Computed values

According to anisotropic Eliashberg theory in r²SCAN, Sr$_2$Cu$_2$In in Immm has a superconducting transition temperature from anisotropic Eliashberg theory in r2SCAN, including any correction for spin-orbit coupling of 0.0 K.
According to anisotropic Eliashberg theory in r²SCAN, orthorhombic V3TcB4 in Pmm2 has a superconducting transition temperature from anisotropic Eliashberg theory in r2SCAN, including any correction for spin-orbit coupling of 0.6 K.
According to anisotropic Eliashberg theory in r²SCAN, ScZr4N5 in I4/m has a superconducting transition temperature from anisotropic Eliashberg theory in r2SCAN, including any correction for spin-orbit coupling of 8.2 K.
At the anisotropic Eliashberg theory in r²SCAN level, Zr$_4$Al$_5$ in I4/mmm shows a superconducting transition temperature from anisotropic Eliashberg theory in r2SCAN, including any correction for spin-orbit coupling of 1.4 K.
According to anisotropic Eliashberg theory in r²SCAN, Ca$_2$LaRh in Cmcm has a superconducting transition temperature from anisotropic Eliashberg theory in r2SCAN, including any correction for spin-orbit coupling of 0.0 K.
At the anisotropic Eliashberg theory in r²SCAN level, Ba$_2$MgIn$_3$ in Cm shows a superconducting transition temperature from anisotropic Eliashberg theory in r2SCAN, including any correction for spin-orbit coupling of 0.1 K.
At the anisotropic Eliashberg theory in r²SCAN level, Nb$_4$AlC$_3$ in P6$_3$/mmc shows a superconducting transition temperature from anisotropic Eliashberg theory in r2SCAN, including any correction for spin-orbit coupling of 0.4 K.
According to anisotropic Eliashberg theory in r²SCAN, MgTi3N4 in Cmmm has a superconducting transition temperature from anisotropic Eliashberg theory in r2SCAN, including any correction for spin-orbit coupling of 6.1 K.
At the anisotropic Eliashberg theory in r²SCAN level, zirconium monogermanide in Cmcm (spin-orbit: if heavy) shows a superconducting transition temperature from anisotropic Eliashberg theory in r2SCAN, including any correction for spin-orbit coupling of 0.0 K.
At the anisotropic Eliashberg theory in r²SCAN level, AlGeO$_2$ in R$\bar{3}$m shows a superconducting transition temperature from anisotropic Eliashberg theory in r2SCAN, including any correction for spin-orbit coupling of 4.0 K.
According to anisotropic Eliashberg theory in r²SCAN, YZnAlGe2 in P3m1 has a superconducting transition temperature from anisotropic Eliashberg theory in r2SCAN, including any correction for spin-orbit coupling of 0.0 K.
At the anisotropic Eliashberg theory in r²SCAN level, A15 Mo$_3$Ge shows a superconducting transition temperature from anisotropic Eliashberg theory in r2SCAN, including any correction for spin-orbit coupling of 1.5 K.
At the anisotropic Eliashberg theory in r²SCAN level, Zr2TcRu in Fm-3m shows a superconducting transition temperature from anisotropic Eliashberg theory in r2SCAN, including any correction for spin-orbit coupling of 0.0 K.
At the anisotropic Eliashberg theory in r²SCAN level, LaAlGe$_2$ in P$\bar{3}$m1 shows a superconducting transition temperature from anisotropic Eliashberg theory in r2SCAN, including any correction for spin-orbit coupling of 5.0 K.
At the anisotropic Eliashberg theory in r²SCAN level, YIn$_7$ in Fm$\bar{3}$m shows a superconducting transition temperature from anisotropic Eliashberg theory in r2SCAN, including any correction for spin-orbit coupling of 3.1 K.
At the anisotropic Eliashberg theory in r²SCAN level, Y3MgN in Pm-3m shows a superconducting transition temperature from anisotropic Eliashberg theory in r2SCAN, including any correction for spin-orbit coupling of 0.0 K.